Simulation summary

| Compound | Space group | Case | Functional | Remark | Result |
|---|---|---|---|---|---|
| tantalum(III) nitride | P-62m | S in an interstitial position (S_i), most stable configuration, S chemical potential from H2S (reactant) and H2 (product) | PBEsol on rescaled r2SCAN geometries | not checked against measurements; the small cell strains the interstitial, raising its energy | heat of solution without zero-point correction 4.49 eV; ZPE-corrected solution energy (ZPE from r2SCAN) 4.44 eV |
| amorphous La2Si2O7 network | - | one Kr atom, most stable site in a single supercell, center 2.86 Å from the nearest unperturbed host atom, shortest guest–host distance d(Kr–O) = 3.01 Å | PBE0-D3(BJ) on r2SCAN+rVV10 geometries | not checked against measurements; a learned potential made the glass | E(host + dissolved gas) − E(host) − E(free gas) 0.01 eV |